Calculated properties

Formula	Space group	System	Functional	Remark	Result
clean bixbyite In2O3(111)	-	reaction In* + CH3SH(g) → In(SCH3)* + H* (on O) at a top In atom (originally bonded to 5 O), simulation cell with a 1.78 nm² cross-section parallel to the surface	HSE06-D3(BJ)//r2SCAN+rVV10	not checked against measurements; a state may be metastable	energy change on ligand uptake -1.65 eV
a-In–Ga–Zn–O with cation ratio In:Ga:Zn = 3:2:1	-	Ga atom (bonded to 4 O; 3.69 Å from the defect) at interstitial H (charge -1; as a hydroxyl; nearest metals In at 2.6 Å, Zn at 2.6 Å, In at 2.7 Å, Ga at 2.8 Å and Ga at 3.0 Å)	HSE06 on r2SCAN geometries	such values missed their lab check; a learned potential made the glass; it may ionize in a larger cell; metals trap two of the electrons, and in HSE06 such forms are almost never as stable as charge +1	⁷¹Ga quadrupole coupling C_Q (eQV_zz/h) 16.4 MHz
cubic yttrium oxide	Ia-3	substitutional Si on the Y site (Si_Y), charge +2, spin 1/2, on the Y site with 6 O at a mean 2.28 Å, about C1 symmetry, nucleus: O with 4 Y at 2.21 to 2.37 Å, 2.67 Å from the atom with the most spin	DD-PBE0 on HSE06 geometries	-	isotropic ¹⁷O hyperfine constant A_iso -17.1 MHz; anisotropic part b of the ¹⁷O hyperfine interaction (A∥ = a_iso + 2b) -13.9 MHz; ¹⁷O nuclear quadrupole coupling e²Qq/h -1.06 MHz; site spin magnetisation (Voronoi-cell integration) 0.079 electrons
HCl-treated TiO2 anatase (101) (bare before treatment, 7.8 HCl/nm² adsorbed)	-	reaction HCl(g) → HCl(surface, split or whole), simulation cell with a 1.16 nm² cross-section parallel to the surface	rev-vdW-DF2//r2SCAN+rVV10	not checked against measurements; a rebuilt layer, which a real surface needn't reach	average ΔE of reaction over the coverage range from zero to the present coverage -0.83 eV; ΔE_r averaged over the coverage interval starting at 5.2 nm⁻² and ending at this coverage -0.36 eV
a-Ga-Zn-O (cation ratio Ga:Zn = 1:5)	-	O atom (bonded to 4 Zn; 3.88 Å from the defect) at interstitial H (charge +1; as a hydroxyl; nearest metals Zn at 2.4 Å, Zn at 2.6 Å, Zn at 3.1 Å, Ga at 3.1 Å and Zn at 3.1 Å)	HSE06 on r2SCAN geometries	such values missed their lab check; a learned potential made the glass	¹⁷O C_Q 3.65 MHz
Si2N2O	Cmc21	Ni migration by the interstitial mechanism, path: the lowest for long-range travel along one line, charge +1	DFT (r2SCAN)	a rival form or path lies close; the supercell may bias an open shell's anisotropy; not checked against measurements	lowest principal component of the activation elastic dipole tensor, transition state minus the orientation average of the ground state (positive if the crystal expands) 1.3 eV; intermediate principal value of the saddle-point elastic dipole tensor relative to the orientation-averaged ground state (positive = expansive) 2.6 eV; largest eigenvalue of ΔP_ij = P_ij(saddle) − ⟨P_ij(ground state)⟩ averaged over orientations (positive for lattice expansion) 6.3 eV
single Bi adatom at a densely packed step edge of Al(100)	-	-	transition-state theory on PBEsol with r2SCAN+rVV10's prefactor	the same calculation in r2SCAN+rVV10 missed its lab check on barriers	per-path rate constant for interlayer hopping down the step at 25 °C 0.0028 s⁻¹; per-path rate constant for interlayer hopping down the step at 100 °C 2.5 s⁻¹; per-path rate constant for interlayer hopping down the step at 250 °C 5700 s⁻¹; per-path rate constant for interlayer hopping down the step at 400 °C 420000 s⁻¹
monoclinic hafnium oxide	-	complex formed by substitutional W on the Hf site and a missing Hf atom (W_Hf–V_Hf), M_tot = 1 μ_B at q = -1, M_tot = 0 μ_B at q = -2	hybrid DFT (HSE06)	one charge is never the lowest (negative U); such energies were too low in their lab check	vertical emission energy for recombination of a conduction band electron with the defect in charge state -1 2.65 eV
monoclinic zirconia	-	complex formed by substitutional C on the O site and substitutional Nb on the Zr site (C_O–Nb_Zr), charge 0, spin 1/2, on the O site with 4 Zr at a mean 2.21 Å, about C1 symmetry, nucleus: O with 3 Zr at 2.15 to 2.27 Å and 1 Nb at 2.23 Å, 2.54 Å from the atom with the most spin	hybrid DFT (HSE06)	this charge is never the stable one	oxygen-17 hyperfine interaction tensor eigenvalue closest to zero -14.1 MHz; ¹⁷O principal hyperfine coupling constant (middle by magnitude) -14.6 MHz; ¹⁷O principal hyperfine coupling constant (largest in magnitude) -45.7 MHz; A_iso^core(¹⁷O) 8.16 MHz
wurtzite cadmium selenide	-	Fe in an interstitial position (Fe_i)	r2SCAN+rVV10	-	distance between Fe and its nearest neighbor Se in the +2 charge state 2.41 Å; distance between Fe and its nearest neighbor Se in the +1 charge state 2.44 Å
bare Pd(111)	-	Cl atom (in Cl3Si; bonded to Si; one of 2 alike) of reacted SiCl4 (split into Cl3Si (on Pd) and Cl (on Pd)), coverage 0.95 per nm²	r2SCAN ΔSCF on r2SCAN+rVV10 geometries	its lab check passed, but had no case like this; other products may be lower	Cl 2p3/2 binding energy (referenced to the Fermi level, calibrated to one measured line) 198.28 eV
β-gallium oxide	C2/m	complex formed by substitutional Li on the Ga site and a missing O atom (Li_Ga–V_O), mean bond lengths 2.00 Å to the 6 O neighbours of the Ga site and 1.87 Å to the 3 Ga neighbours of the O site, net magnetization 1 μB at charge -1 and 0 μB at charge -2, metastable configuration of charge -1	r2SCAN + one-dimensional multiphonon theory with HSE06 coupling	one charge is never the lowest (negative U); the host also self-traps holes; from an extrapolated curve; other routes probably dominate; such values missed their lab check badly, and real capture can be far faster	σ_p (direct multiphonon, 300 K, q = -2) 8.7e-15 cm²
α-cristobalite SiO2(101) with single silanols (one OH per surface Si) at 4.9 per nm²	-	reaction O-AlEt2* + O3 → O-AlEt(OOOEt)* (oxidant's insertion; following O-H* + AlEt3 → O-AlEt2* + C2H6; the grafted Al is bonded to one O and one OH of the surface), cell cross-section 1.63 nm² parallel to the surface	transition-state theory on r2SCAN+rVV10	not checked against measurements; a barrierless path may exist; a lower path may exist; a spin crossing wasn't calculated; an electron probably moves on adsorption; its electronic state is in doubt; one determinant describes ozone poorly; the surface has already gained unpaired spins	log10 k (s⁻¹) for barrier crossing from the adsorbed state, 100 °C 9.2; log10 k (s⁻¹) for barrier crossing from the adsorbed state, 200 °C 9.8; log10 k (s⁻¹) for barrier crossing from the adsorbed state, 300 °C 10.2; log10 k (s⁻¹) for barrier crossing from the adsorbed state, 400 °C 10.5
Ir(CH2CHCH2)3* dissociation into Ir(CH2CHCH2)2* and CH2CHCH2* on O-precovered Ir(111) (5.0 O/nm²)	-	1.61 nm² of surface per periodic cell	harmonic transition-state theory on RPBE//rev-vdW-DF2	any barrier to entering the layer is left out; DFT didn't follow the whole path; may be too fast, as any rise to the separated fragments isn't counted	log10 of the reactive sticking coefficient at 300 °C, neglecting site blocking by the layer -11.4
amorphous In-Zn oxide (In:Zn = 1:2)	-	Zn atom (bonded to 4 O at 1.96 to 2.04 Å) (the higher in coupling of 2 such), defect-free, quenched sample 4	LAK on r2SCAN geometries	such values missed their lab check; a learned potential made the glass	electric quadrupole interaction constant C_Q(⁶⁷Zn) 18.3 MHz
CdF2 surface with (111) orientation	-	reaction Cd* + 2 F* + 2 Sn(acac)2(g) → Cd vacancy + Cd(acac)2(g) + 2 SnF(acac)(g) at a top Cd atom (originally bonded to 7 F), simulation cell with a 1.50 nm² cross-section parallel to the surface	rev-vdW-DF2//r2SCAN+rVV10	r2SCAN+rVV10 missed its lab check on which materials etch	overall reaction energy per atom removed 2.72 eV